First-principles data

[rMS-RPBEl] YCu6Ge2 (P4/mmm), neutral B interstitial, 36-atom cell: average DOS within approximately ±0.4 eV of the Fermi level = 0.319 states/eV per atom
[DFT-PBEsol] Bi5Se8 (F-43m): formation energy per atom = -0.25 eV per atom
[DFT-PBEsol] SrMgCdSbBi (Cm, No. 8): V/N = 30.4 Å³/atom
[DFT-r2SCAN] YPdGe₂(010) slab (P2₁/m, No. 11), 8.5-Å-thick slab: work function φ = 4.04 eV
[DFT-PBEsol] Ce₂NiGa₁₀ (I4/mmm, No. 139), neutral Ga vacancy defect (site 1 of 4), 26-atom supercell: average DOS within approximately ±0.4 eV of the Fermi level = 1.595 states/eV per atom, max. atomic spin moment ms = 0.564 μB
[DFT-r2SCAN] ReO3-type WO₃, Ni-on-W substitution, 1/8 substitution (remark: doubtful: the moment doesn't fit the electron count, so bands are partly filled on this k-mesh): calculated energy of the lowest unoccupied state relative to the highest occupied state = 0.000 eV
[DFT-HSE06] Ti₃VAl₂N₂(112̄0) slab (P3m1, No. 156), 7.3-Å-thick slab: calculated bandgap energy = 0.00 eV
[DFT-PBEsol] K2WO3S (P-1), P substituting for S, 1 in 4: ΔE_sub = 2.91 eV
[rev-vdW-DF2] HfSSe (C2/c, No. 15), ultrathin sheet, 2 layers thick: mh* (harmonic average over directions) = 0.220 m_e
[MACE-MPA-0 (machine-learned potential)] CaGeO₃ (R3̄, No. 148), neutral Ge vacancy defect, 40-site supercell, all Δμ = 0 relative to the elemental phases: formation energy E_f = 10.31 eV
[DFT-r2SCAN] Ba₂SrRuO₆ (R3̄, No. 148), S-on-O substitution, 1/18 substitution (remark: not the ground state): average DOS within approximately ±0.4 eV of the Fermi level = 0.363 states/eV per atom, spin polarisation of the electronic states near the Fermi level = 89.17 %, total spin magnetic moment of the cell = 5.997 μB, max. atomic spin moment ms = 1.465 μB
[MACE-MPA-0 (machine-learned potential)] Ti₂W₂C₃ (C2/m, No. 12): K0 = 255 GPa
[DFT-PBEsol] CrB-type ScGa(100) slab, 4.0-Å-thick slab: specific surface energy = 1.63 J/m2
[DFT-r2SCAN] Y₂CuNi₃Ge₄ (P4̄m2, No. 115), As-on-Ge substitution (site 2 of 3), 1/12 substitution: average DOS within approximately ±0.4 eV of the Fermi level = 0.433 states/eV per atom
[DFT-HSE06] AgFeS₂O₈ (C2/m, No. 12), Mn-on-Fe substitution, 1/4 substitution (remark: not the ground state): calculated widest gap in the density of states around EF = 1.949 eV, calculated energy of the lowest unoccupied state relative to the highest occupied state = 1.949 eV, total spin magnetic moment of the cell = 19 μB, max. atomic spin moment ms = 4.215 μB
[rev-vdW-DF2] TaSn₃SSe₇ (Pm, No. 6), ultrathin sheet, 2 layers thick: average DOS within approximately ±0.2 eV of the Fermi level = 0.158 states/eV per atom
[DFT-HSE06] Ga₄P₂AsSb (P222₁, No. 17), Sn-on-As substitution, 1/4 substitution: calculated energy of the lowest unoccupied state relative to the highest occupied state = 0.000 eV
[DFT-r2SCAN] MgHgZn₃Te₅ (Cm, No. 8), neutral antisite Mg on the Zn sublattice (site 2 of 3), 30-site supercell, all Δμ = 0 relative to the elemental phases: formation energy E_f = -1.00 eV
[EV93] LaScNi₂Si₂(112̄0) slab (P3̄m1, No. 164), 4.1-Å-thick slab: average DOS within approximately ±0.2 eV of the Fermi level = 0.862 states/eV per atom
[DFT-HSE06] V₆Ge₂P (P31m, No. 157), neutral vanadium vacancy defect (14-fold site), 27-atom supercell: average DOS within approximately ±0.4 eV of the Fermi level = 0.524 states/eV per atom
[DFT-r2SCAN] Ru2PtAl3 (Cmmm), neutral N interstitial, 24-atom cell, from the pure elements: formation energy E_f = 1.69 eV
[DFT-r2SCAN] TiIrSi (Pnma, No. 62), neutral Si vacancy defect, 24-atom supercell: mean outward relaxation of the nearest neighbours around the defect = -0.118 Å, largest displacement of a host atom = 0.327 Å
[PET-MAD-S 1.6 (machine-learned potential)] Hf5W4 (I4/mmm): V/N = 19.0 Å³/atom
[revTPSS] Mg₄Al₃GaS₁₀ (Cm, No. 8) (remark: doubtful: it includes the strain energy of another functional's geometry): mixing energy relative to Mg₂Ga₂S₅ and Mg₂Al₂S₅ in the P3̄m1 structure = 0.108 meV/atom